Calculated properties

Crystal	Symmetry	Theory	Result
Mg2HfPd8	C2/m	r²SCAN	mean Mg Bader volume 5.6 Å^3; mean Hf Bader volume 12.3 Å^3; mean Pd Bader volume 18.5 Å^3
GdBiO3	R-3	r²SCAN	C11 167 GPa; C12 96.0 GPa; C13 36.9 GPa; C33 78.7 GPa; C44 40.5 GPa; C14 -13.0 GPa